* Rb2NaLiTe2 (space group P-4m2): PBEsol elastic stiffness constant C44 8.36 GPa, Voigt-Reuss-Hill Poisson ratio ν_VRH 0.280, longitudinal sound velocity vl (polycrystalline) 2.909 km/s, transverse elastic wave velocity in the polycrystal 1.609 km/s, Debye temperature from elastic constants 164.5 K
* MgCe6Sn (space group P4/mmm, tetragonal): PBEsol largest local magnetic moment (spin contribution) 0.733 μB
* ZrCoBC, slab model of the (100) surface, ~10 Å thick, indexed on the ordered crystal's axes, outermost Co replaced by Pt: PBEsol nearest-neighbor distance averaged over all atoms 1.821 Å, distance between the outermost atomic planes 8.923 Å, nearest-neighbour separation between a substitutional atom and the host film 2.116 Å
* BaPdGeSi2 (space group I4mm, tetragonal), Pb-on-Ge substitution, site fraction 1/5: SG4 (remark: doubtful: it includes the strain energy of another functional's geometry) ΔE_sub 0.79 eV
* ZrTiCu (space group I4mm, tetragonal), (100)-oriented surface, 9.2 Å thick film: LDA (remark: doubtful: it includes the strain energy of another functional's geometry) E_surf 2.29 J/m2
* Co3Pt4Ni (space group I4/mmm, tetragonal), (100)-oriented surface, 3.8 Å thick film: HSE06 electronic density of states near the Fermi level (within about 0.2 eV) 0.265 states/eV per atom, spin polarisation in the vicinity of the Fermi level -39.82 %, largest local magnetic moment (spin contribution) 2.566 μB
* Mg2In3MnS8 (space group R-3m, rhombohedral), neutral interstitial S, supercell size: 28 atoms: PBEsol+DMFT highest long-lived on-site d-electron moment in the paramagnetic (PM) phase 3.927 μB, maximum instantaneous local moment of a d shell 4.043 μB
* TiRhCu2 (space group I4/mmm, tetragonal), (100)-oriented surface, 7.1 Å thick film: PBEsol+DMFT highest long-lived on-site d-electron moment in the paramagnetic (PM) phase 0.194 μB, maximum instantaneous local moment of a d shell 1.637 μB, m*/m_band 1.121
* Mg3Sc9O2 (space group P-3m1, trigonal), Cd-on-Mg substitution (site 2 of 2), site fraction 1/6: BEEF-vdW electronic density of states near the Fermi level (within about 0.4 eV) 0.982 states/eV per atom
* HfCo2NiSi5 (space group P3m1, trigonal), Sn-on-Si substitution (site 5 of 5), site fraction 1/20: vdW-DF3-opt2 (remark: doubtful: it includes the strain energy of another functional's geometry) ΔE_sub 1.03 eV
* CsH4AlO2F4 (space group C2/c, monoclinic), neutral interstitial Al, 24-atom cell, chemical potentials of the pure elements: LDA (remark: doubtful: it includes the strain energy of another functional's geometry) defect formation energy 1.53 eV
* CsCrTe2 (space group R-3m), (11-20) surface, 6.2 Å film: r2SCAN nearest-neighbor distance averaged over all atoms 2.987 Å, separation of the film's two opposite outermost atomic planes 5.634 Å, minimum atomic pair distance r_min 2.662 Å
* HfMoO5 (space group Pm, monoclinic): SCAN CBM effective mass 1.00 m₀
* MnNi2Zn (space group Fm-3m, cubic), neutral Zn monovacancy, supercell size: 32 atoms: r2SCAN electronic density of states near the Fermi level (within about 0.4 eV) 0.321 states/eV per atom, spin polarisation in the vicinity of the Fermi level 8.44 %, total magnetization of the cell 38.72 μB, largest local magnetic moment (spin contribution) 3.767 μB
* Sn2Si5CGe6 (space group P1, triclinic), neutral Ge monovacancy (site 2 of 6), supercell size: 28 atoms: LDA calculated highest occupied to lowest unoccupied eigenvalue gap 0.000 eV
* In2AlGa3N6 (space group Pm): r2SCAN V/N 12.5 Å³/atom
* AgRh3Ni5 (space group Fmm2): PET-OMat-S (machine-learned potential) ΔEf 0.14 eV/atom
* Co6Ga5Ge (space group Cmmm), neutral Co vacancy (next to 6 Co, 7 Ga and 1 Ge), 36-atom cell, from the pure elements: r2SCAN defect formation energy 0.10 eV
* dicopper oxide (space group Cmcm, orthorhombic), (100)-oriented surface, 11.0 Å thick film: HSE06 E_surf 0.38 J/m2
* Ca2MnO4 (space group Cmce), neutral Mn vacancy, 28-atom cell, from the pure elements: LDA (remark: not the ground state; doubtful: it includes the strain energy of another functional's geometry) defect formation energy 8.70 eV
* Nb3Al2C (space group P4_132, cubic): r2SCAN calculated bandgap energy 0.00 eV
* Fr2NaFeCl6 (space group Fm-3m, cubic): HSE06 largest local magnetic moment (spin contribution) 4.198 μB
* Ta2NbW3 (space group C2/m), Hf substituting for Ta (site 2 of 3), 1 in 12: rMS-RPBEl (remark: doubtful: it includes the strain energy of another functional's geometry) ΔE_sub 0.70 eV
* Ga6N3P2As (space group Pm): r2SCAN lattice parameter a 6.156 Å, lattice parameter b 3.547 Å, length of lattice vector c 8.604 Å
* copper(I) tetrathiophosphate (space group Pmn2_1, orthorhombic), Al-on-P substitution, site fraction 1/4: r2SCAN ΔE_sub -1.75 eV
* 2H-niobium(IV) selenide, As-on-Se substitution, site fraction 1/16: r2SCAN (remark: doubtful: it includes the strain energy of another functional's geometry) ΔE_sub 1.66 eV
* η2-AlCu, neutral Cu monovacancy (site 1 of 3), supercell size: 30 atoms: r2SCAN average outward breathing displacement of the defect's nearest neighbours -0.055 Å, maximum host-atom displacement 0.141 Å
* Sc2Pt8As (space group P4/mmm): PBEsol electronic density of states near the Fermi level (within about 0.4 eV) 0.410 states/eV per atom
* PtTa2S6 (space group C2/m, monoclinic), As-on-S substitution (site 1 of 3), site fraction 1/18: LDA electronic density of states near the Fermi level (within about 0.4 eV) 0.185 states/eV per atom
* Y3PdZn3Ge2 (space group P-62m), (10-10) surface, 11.8 Å film: r2SCAN E_surf 1.40 J/m2
* Sr2AgPdNi8 (space group P-6m2): rSCAN electronic density of states near the Fermi level (within about 0.4 eV) 0.889 states/eV per atom, spin polarisation in the vicinity of the Fermi level -63.48 %, largest local magnetic moment (spin contribution) 0.662 μB
* LuSeO3F (space group P2_1/m, monoclinic), (010)-oriented surface, 10.3 Å thick film: HSE06 calculated lowest direct band-gap energy E_dir 5.346 eV